Simulation summary

We ran r²SCAN on ScZrGa2 (Amm2) and found that its electric field gradient Vzz at Sc is -0.95 ×10²¹ V/m², its quadrupole asymmetry parameter for scandium is 0.86, its magnitude of the Sc quadrupole coupling constant is 5.04 MHz, its Sc NQR frequency ν_NQR (highest line) is 0.995 MHz, its electric field gradient Vzz at Zr is 1.65 ×10²¹ V/m² and its quadrupole asymmetry parameter for zirconium is 0.26. When RhSbO4 (I41md) is calculated with r²SCAN, the electric field gradient Vzz at Rh is 7.12 ×10²¹ V/m², the quadrupole asymmetry parameter for rhodium is 0.63, the electric field gradient Vzz at Sb is -7.21 ×10²¹ V/m², the quadrupole asymmetry parameter for antimony is 0.42, the magnitude of the Sb quadrupole coupling constant is 94.7 MHz and the Sb NQR frequency ν_NQR (highest line) is 27.5 MHz. When tetragonal CaHf2Rh3 (P4/mmm) is calculated with r²SCAN, the electric field gradient Vzz at Ca is -2.92 ×10²¹ V/m², the quadrupole asymmetry parameter for calcium is 0.00, the magnitude of the Ca quadrupole coupling constant is 2.88 MHz, the Ca NQR frequency ν_NQR (highest line) is 0.618 MHz, the electric field gradient Vzz at Hf is 1.60 ×10²¹ V/m² and the quadrupole asymmetry parameter for hafnium is 0.00. We ran r²SCAN+rVV10 on tetragonal BaSr3Pt (I4mm) and found that its electric field gradient Vzz at Ba is -2.67 ×10²¹ V/m², its quadrupole asymmetry parameter for barium is 0.00, its magnitude of the Ba quadrupole coupling constant is 15.2 MHz and its Ba NQR frequency ν_NQR (highest line) is 7.62 MHz.